Simulation summary

B2 PdCu, (110)-oriented surface by PET-MAD → MLIP molecular adsorption energy of H₂ (MLIP-relaxed structures) -0.29 eV